Mg<sub>3</sub>Ti<sub>2</sub>O<sub>7</sub> (space group Cmc2<sub>1</sub>) / HSE06 / electronic contribution to the dielectric constant 4.32 / n 2.08 / double refraction 0.054 / normal-incidence reflectivity from ε<sub>∞</sub> 0.123 / electronic dipole polarizability 15.2 Å³ per formula unit
ZnBeSe<sub>2</sub> (space group Cm) / r2SCAN / electronic contribution to the dielectric constant 5.99 / vibrational part of the static dielectric constant 2.64 / n 2.45 / double refraction 0.028 / normal-incidence reflectivity from ε<sub>∞</sub> 0.176 / electronic dipole polarizability 11.8 Å³ per formula unit
rock salt BaSe / r2SCAN and r2SCAN+rVV10 / electronic contribution to the dielectric constant 4.79 / vibrational part of the static dielectric constant 7.07 / n 2.19 / double refraction 0.000 / normal-incidence reflectivity from ε<sub>∞</sub> 0.139 / electronic dipole polarizability 9.62 Å³ per formula unit [experimental value: electronic permittivity 4.97 (rock-salt), refractive index 2.268 (B1, at 589 nm)]
CoSF (space group P2/m) / r2SCAN and HSE06 / electronic contribution to the dielectric constant 5.64 / vibrational part of the static dielectric constant 2.19 / n 2.37 / double refraction 0.567 / normal-incidence reflectivity from ε<sub>∞</sub> 0.166 / electronic dipole polarizability 5.84 Å³ per formula unit
RbLaF<sub>4</sub> (space group Pnma) / r2SCAN / electronic contribution to the dielectric constant 2.38 / vibrational part of the static dielectric constant 5.85 / n 1.54 / double refraction 0.028 / normal-incidence reflectivity from ε<sub>∞</sub> 0.046 / electronic dipole polarizability 7.58 Å³ per formula unit
SrLaAuSe3 (space group Cmcm) / r2SCAN and r2SCAN+rVV10 / electronic contribution to the dielectric constant 7.23 / vibrational part of the static dielectric constant 10.2 / n 2.69 / double refraction 0.147 / normal-incidence reflectivity from ε<sub>∞</sub> 0.210 / electronic dipole polarizability 25.9 Å³ per formula unit
NiGeF<sub>6</sub> (space group R-3) / r2SCAN+U and HSE06 / electronic contribution to the dielectric constant 2.22 / vibrational part of the static dielectric constant 2.65 / n 1.49 / double refraction 0.011 / normal-incidence reflectivity from ε<sub>∞</sub> 0.039 / electronic dipole polarizability 6.35 Å³ per formula unit
Ba<sub>2</sub>CaCuGa<sub>2</sub>F<sub>14</sub> (space group C2/c) / r2SCAN and HSE06 / electronic contribution to the dielectric constant 2.27 / vibrational part of the static dielectric constant 6.78 / n 1.51 / double refraction 0.009 / normal-incidence reflectivity from ε<sub>∞</sub> 0.041 / electronic dipole polarizability 19.1 Å³ per formula unit
GeSe (space group R3m) / HSE06 / electronic contribution to the dielectric constant 18.2 / n 4.27 / double refraction 0.243 / normal-incidence reflectivity from ε<sub>∞</sub> 0.385 / electronic dipole polarizability 9.69 Å³ per formula unit [experimental value: GeSe (Pnma): refractive index 4.25 (at 589 nm)]
Cs2CrF6 (space group Fm-3m) / HSE06 / electronic contribution to the dielectric constant 2.15 / n 1.47 / double refraction 0.000 / normal-incidence reflectivity from ε<sub>∞</sub> 0.036 / electronic dipole polarizability 11.9 Å³ per formula unit
CuI (space group P-3m1) / r2SCAN and r2SCAN+rVV10 / electronic contribution to the dielectric constant 5.35 / vibrational part of the static dielectric constant 2.10 / n 2.31 / double refraction 0.109 / normal-incidence reflectivity from ε<sub>∞</sub> 0.157 / electronic dipole polarizability 7.40 Å³ per formula unit [experimental value: CuI (F-43m): electronic permittivity 5.5 (optical dielectric constant); CuI (phase not stated): refractive index 2.346 (at 589 nm, cubic form)]
Ba<sub>2</sub>CuHgO<sub>4</sub> (space group P4/mmm) / HSE06 / electronic contribution to the dielectric constant 4.17 / n 2.04 / double refraction 0.107 / normal-incidence reflectivity from ε<sub>∞</sub> 0.117 / electronic dipole polarizability 17.8 Å³ per formula unit